{"formula": "formation of the FeF₂⁺/O⁻ ion pair in electron collisions with free FeOF₂ molecules", "xc": "B2GP-PLYP-D3(BJ)//ωB97X-D3(BJ)", "remark": "not checked against measurements; the double hybrid and the other functionals disagree; spin-contaminated; an electronic state is unsure", "minimum energy thermochemically required for the reaction at 0 K [eV]": 10.47}